When ordered Co2Zr0.5Ti0.5Si2 (P4/mmm) (superlattice with 1/1 periodicity) is calculated with r2SCAN meta-GGA, the density of states within about 0.4 eV of the Fermi energy is 0.524 states/eV per atom.
We ran PET-OMAD-S (machine-learned potential) on ordered Ti3Te0.5S0.5 (C2/m) (superlattice with 2/2 periodicity) and found that its G_VRH is 49.31 GPa, its E_VRH is 130.8 GPa, its ν (Hill average) is 0.327, its longitudinal wave speed cL in a polycrystal is 5.810 km/s, its vt (polycrystal) is 2.947 km/s and its elastic-constant Debye temperature TD is 387.6 K.
When PdCuSe4 (P2/m) is calculated with HSE06 hybrid DFT, the formation enthalpy is -0.17 eV per atom.
We ran r2SCAN meta-GGA on TiTaCu (P4/nmm) and found that its cell volume per atom is 15.5 Å³ per atom.
We ran DFT (PBEsol) on Ni4CuAu (P-3m1) (2 + 2 superlattice) and found that its density of states within about 0.4 eV of the Fermi energy is 1.322 states/eV per atom, its DOS spin polarization near EF is -57.18 % and its max. atomic spin moment ms is 0.581 μ_B.
When ZrTiS2 (Pmma) (1 + 1 superlattice) is calculated with rSCAN, the density of states within about 0.4 eV of the Fermi energy is 0.512 states/eV per atom.
We ran MACE-MPA-0 (machine-learned potential) on Co6Al5Ge (Cmmm) and found that its formation enthalpy is -0.54 eV per atom.
We ran rigid-ion Morse (force field) on ordered CaSi0.5Ge0.5O3 (R-3m) (superlattice with 2/2 periodicity) and found that its G_VRH is 117.4 GPa, its E_VRH is 299.9 GPa, its ν (Hill average) is 0.277, its longitudinal wave speed cL in a polycrystal is 9.135 km/s, its vt (polycrystal) is 5.076 km/s and its elastic-constant Debye temperature TD is 779.0 K.
When V3Cr3Au2 (R32) (superlattice with 1/1 periodicity) is calculated with r2SCAN meta-GGA, the density of states within about 0.4 eV of the Fermi energy is 0.965 states/eV per atom, the DOS spin polarization near EF is 5.56 % and the max. atomic spin moment ms is 0.699 μ_B.
We ran DFT (PBEsol) on LaLuO3 (P2/m) (superlattice with 1/1 periodicity) and found that its electron effective mass is 0.54 m₀.
We ran DFT-LDA on 1T-HfS2 and found that its mh* (harmonic average over directions) is 0.730 m₀.
We ran MS-PBEl on AgHfZrPd (P4mm) (remark: doubtful: it includes the strain energy of another functional's geometry) and found that its formation enthalpy is -0.44 eV per atom.
We ran HSE06 hybrid DFT on CsRbAg2Cd2Se4 (P-4m2) (1 + 1 superlattice) and found that its electron effective mass is 0.19 m₀.
When ordered Si0.5Ge0.5SeS (P2_1) (superlattice with 2/2 periodicity) is calculated with PET-MAD-S 1.6+D3(BJ) (machine-learned potential), the formation enthalpy is -0.53 eV per atom.
We ran PET-OMAD-S (machine-learned potential) on Hf2OsIn3 (P6_3/mmc) and found that its formation enthalpy is -0.01 eV per atom.
When OsCoSn4 (I422) is calculated with SevenNet-0 (machine-learned potential), the formation enthalpy is -0.04 eV per atom.